Task: estimate the PET-MAD-S 1.6 (machine-learned potential) result for C4Hf2NbTa (P4/mmm, No. 123).
Answer: bulk elastic modulus 244 GPa

Q: What does GGA-PBE give for CdS5Zn4 (I-4m2, No. 119)?
A: The bulk elastic modulus is 66 GPa.

Q: What does EAM (force field) give for Fe4PdPt3 (Cmmm, No. 65)?
A: The bulk elastic modulus is 206 GPa.

Q: What does GFN1-xTB (tight binding) give for GeHfN8Si4 (P1, No. 1)?
A: The bulk elastic modulus is 174 GPa.

Task: estimate the PET-MAD-S 1.6 (machine-learned potential) result for GaNaTe2 (I4/mcm, No. 140).
Answer: bulk elastic modulus 25 GPa

Task: estimate the PET-OMAD-S (machine-learned potential) result for BrCdClHgP2Zn2 (Cm, No. 8).
Answer: bulk elastic modulus 35 GPa

Task: estimate the PET-OMat-S (machine-learned potential) result for BiLi (P4/mmm, No. 123).
Answer: bulk elastic modulus 34 GPa

Q: What does PET-OMat-S (machine-learned potential) give for HfWN2 (P-6m2)?
A: The bulk elastic modulus is 307 GPa.